Simulation summary

Compound, Space group, System, Method, Remark, Result
FeNiB2, "Amm2, orthorhombic", -, PBEsol, -, N(E) within ~0.2 eV of EF 0.458 states/eV per atom; average band velocity magnitude at EF 3.003 10⁵ m/s; spin polarization ratio near the Fermi energy 5.80 %; highest spin magnetic moment among all atomic sites 0.939 μB
TiMoCo2, "Fm-3m, cubic", -, PBE, -, N(E) within ~0.2 eV of EF 0.739 states/eV per atom; average band velocity magnitude at EF 3.137 10⁵ m/s; spin polarization ratio near the Fermi energy 43.08 %; G_Hill 69.18 GPa; Hill Young's modulus EH 185.8 GPa; elastic stiffness constant C11 258.2 GPa
TiCoNiSi6, "Imm2, orthorhombic", -, r²SCAN, -, N(E) within ~0.2 eV of EF 0.454 states/eV per atom
ordered Zr0.5Ti0.5N, "P-6m2, hexagonal", biaxially strained by +1.5% in the (0001) plane, PBEsol, -, N(E) within ~0.2 eV of EF 0.262 states/eV per atom; energy difference ΔE with respect to the unstrained lattice 8.539 meV/atom; direction-averaged in-plane stress σip (positive for tension) 8.937 GPa
Pt2Ge, "P63/mmc, hexagonal", with the lattice vectors of Ni2Ge, PBEsol, -, N(E) within ~0.2 eV of EF 0.397 states/eV per atom
ordered Al0.5In0.5P, "P-3m1, trigonal", -, PBE+D3(BJ), -, N(E) within ~0.2 eV of EF 0.403 states/eV per atom
SnReS4, "P-6m2, hexagonal", -, LDA, -, N(E) within ~0.2 eV of EF 0.378 states/eV per atom
ordered Ge0.75Sn0.25, "R3m, rhombohedral", -, LAK, -, N(E) within ~0.2 eV of EF 0.014 states/eV per atom
PtNiAl2, P21, -, LDA, doubtful, N(E) within ~0.2 eV of EF 0.223 states/eV per atom
MgReSbBi, I4/mmm, on the lattice of LiReSbBi, PBE, doubtful, N(E) within ~0.2 eV of EF 0.784 states/eV per atom
SbTe, Fm-3m, -, LDA, doubtful, N(E) within ~0.2 eV of EF 0.659 states/eV per atom; average band velocity magnitude at EF 13.31 10⁵ m/s
Ag, Im-3m, -, r²SCAN, -, N(E) within ~0.2 eV of EF 0.270 states/eV per atom; average band velocity magnitude at EF 14.45 10⁵ m/s; elastic stiffness constant C11 94.90 GPa; elastic stiffness constant C12 104.1 GPa; elastic stiffness constant C44 56.20 GPa